Formula, Functional, Remark, Result
bilayer CuC₂S₂O₆F₆, r²SCAN+rVV10, this method failed a lab check: normal stiffness, normal stiffness 50.2 GPa/nm
Te₂O₅(10-1) on SiC(110) (F-43m), r²SCAN+rVV10, -, work of separation W_sep 2.65 J/m^2; shortest interatomic distance across the interface 1.63 Å; interfacial dipole 1.05 eV
1L-MgCl₂/1L-Cu₂WS₄, HSE06 with r²SCAN's spin-orbit shift, -, calculated Eg(Cu₂WS₄) 2.48 eV; calculated Eg(MgCl₂) 7.44 eV
MgAs₄(100) on CuGaSe₂(110), r²SCAN+rVV10, -, work of separation W_sep 0.608 J/m^2; shortest interatomic distance across the interface 2.33 Å; interfacial dipole -0.256 eV